Formula	Space group	Case	Method	Remark	Result
IGZO	P2/m, No. 10	H_i–F_i pair, Ga and Zn ordered in rows, charge 0, C1 symmetry, local vibrational mode: the 2nd highest of 6, a bend or wag of H across its bond to O	RPBE at r2SCAN's lattice	-	harmonic vibrational frequency (84-site supercell, single k-point) 1060 cm^-1
free-standing rock-salt (Fm-3m) ZnO(100) slab with 12 cation layers	-	uncovered surfaces	r2SCAN on r2SCAN+rVV10 geometries	not checked against measurements	surface energy σ (mean of both faces) 0.8 J/m^2; total energy with respect to the bulk wurtzite structure (space group P63mc) 280.8 meV per cation; energy of the crystal that it was cut from relative to the bulk wurtzite (P63mc) phase 203.3 meV per cation; unsigned vacuum potential jump ΔV_vac between opposite faces 0.00 eV
reaction Co(CO)* → Co* + CO* on Co/Si-terminated CoSi(100) precovered with 9.4 SiCl per nm²	-	in-plane cell area 1.17 nm²	r2SCAN+rVV10//rev-vdW-DF2	the same calculation in rev-vdW-DF2 missed its lab check on clean surfaces' barriers; the layer rearranges into a higher form than its reference, and a lower one may exist; the barrier may be too high, as the path starts above the reactants' lowest state; the energy of spin polarization is rev-vdW-DF2's; the slab's lower magnetic state isn't used	transition-state energy relative to the adsorbed reactant 1.51 eV; E_a,rev (from separately adsorbed products) 1.46 eV
Ru atom dissolved interstitially in amorphous Al3O3N	-	charge state +4, E_F at midgap, averaged over the lowest-energy site of each cell	DFT (r2SCAN)	not checked against measurements; a learned potential made the glass	insertion energy relative to bulk Ru 6.87 eV; solution energy referenced to the isolated Ru atom 0.60 eV
HZO	Cmmm, No. 65	Y_Hf, atoms exchanged with reservoirs of the pure elements	rev-vdW-DF2 with HSE06 band edges	not checked against measurements	defect formation energy E^f for a mid-gap Fermi level 0.68 eV; defect charge state q (E_F at midgap) -1 e
IrF5_ads on iridium (111)	-	-	RPBE//rev-vdW-DF2	the same calculation in rev-vdW-DF2 missed its lab check on binding energies	Gibbs free energy change on adsorption (harmonic) at 200 °C and 10 Pa -0.69 eV; Gibbs free energy change on adsorption (harmonic) at 300 °C and 10 Pa -0.40 eV; Gibbs free energy change on adsorption (harmonic) at 400 °C and 10 Pa -0.11 eV
otherwise H-covered Si(001)-2×1	-	reaction SiCl3* + H* → SiCl2* + HCl(g) (elimination from an adsorbed fragment; the group's Cl leaves with the other site's H) at neighbouring atoms of two dimers in one row (Si-SiCl3 and Si-H), 2.36 nm² cell	RPBE//r2SCAN+rVV10	not checked against measurements; the path's product lies well above the lowest	overall reaction energy, products separated 2.92 eV; energy change of reaction up to the adsorbed products 3.08 eV; energy needed to release the adsorbed product into the gas phase -0.15 eV
a-Si3N4 with an areal density of 4.3 per nm² for NH2 and 4.3 per nm² for NH	-	HfCl4 adsorbed on a full inhibitor layer of benzenethiol (bound by PhSH + NH2* → C6H5S* + NH3; 3.4 per nm²), less one molecule per cell,, A = 1.16 nm² per cell	transition-state theory on optB88-vdW//r2SCAN+rVV10	not checked against measurements; one patch of a glass that a learned potential made; the slab has a lower form; with estimated vibrations	Arrhenius E_des for intact molecular desorption at 250 °C 1.36 eV; log10 of the rate constant for non-dissociative desorption in s⁻¹ at 150 °C 2.3; log10 of the rate constant for non-dissociative desorption in s⁻¹ at 250 °C 5.5; log10 of the rate constant for non-dissociative desorption in s⁻¹ at 350 °C 7.6
reaction LaCl3(NH3)(g) + e⁻ → LaCl3⁻(g) + NH3(g)	-	-	PBE0-D3(BJ)//ωB97X-D3(BJ)	not checked against measurements	thermochemical reaction threshold ΔE(0 K) -0.23 eV
(010)-oriented YF3 surface	-	reaction Y* + PMe3(g) → Y(PMe3)* at a top Y atom (originally bonded to 8 F), surface area of 1.66 nm² per cell	HSE06-D3(BJ)//r2SCAN+rVV10	not checked against measurements	energy change on ligand uptake -1.15 eV
methylated amorphous SiO2 (a model of SiOCH), with 2.8 Si-CH3 and 1.4 OH per nm²	-	reaction [C4H10O3Si]H* + Ru(EtCp)2 → [C4H10O3Si]Ru(EtCp)* + EtCpH (Ru(EtCp)2 = bis(ethylcyclopentadienyl)ruthenium) at a full inhibitor layer of butyltrihydroxysilane (bound by Si(nBu)(OH)3 → SiC4H11O3* + H*; 2.8 per nm²), less one molecule per cell,, 1.45 nm² cell, gas at 10 Pa	transition-state theory on HSE06-D3(BJ)//r2SCAN+rVV10	not checked against measurements; an unconfirmed saddle; one patch of a glass that a learned potential made; the separated products may be too high; the slab may have a lower form; with estimated vibrations	common logarithm of the net per-site reaction rate in s⁻¹ at 150 °C, competition from other reactions ignored -16.4; common logarithm of the net per-site reaction rate in s⁻¹ at 250 °C, competition from other reactions ignored -12.7; common logarithm of the net per-site reaction rate in s⁻¹ at 350 °C, competition from other reactions ignored -10.7
wurtzite AlN co-doped with Be (8.33% of cation sites) and Ti (8.33% of cation sites)	-	stress-free, Al40Be4Ti4N48 SQS supercell, one configuration	DFT (r2SCAN)	the same calculation in r2SCAN+rVV10 missed its lab check	square of the thickness-mode electromechanical coupling factor k_t 7.8 %
atomic P adsorbate on the Al-terminated Al3Ta (110) facet	-	phosphorus in the energetically favored site, area density 1.4 nm⁻²	r2SCAN+rVV10 on rescaled rev-vdW-DF2 geometries	the same calculation in rev-vdW-DF2 missed its lab check on pure metals	adsorption energy of P relative to gas-phase PH3 − 3/2 H2 (negative = exothermic) -0.75 eV
gaseous Sr(allyl)2⁻	-	doublet, anion of: bis(allyl)strontium	ωB97X-D3(BJ)	-	ZPE 3.682 eV
gas-phase ion-pair formation e⁻ + Sn(OMe)2 → Sn(OMe)⁺ + OCH3⁻ + e⁻	-	-	CCSD(T)//ωB97X-D3(BJ)	not checked against measurements	thermochemical reaction threshold ΔE(0 K) 8.49 eV
the reaction Ru(CH3CH)* → Ru* + CH3CH* on Ru(0001)	-	-	rev-vdW-DF2	this method puts whole depositions too far uphill	ΔE of reaction with adsorbates at infinite separation -0.19 eV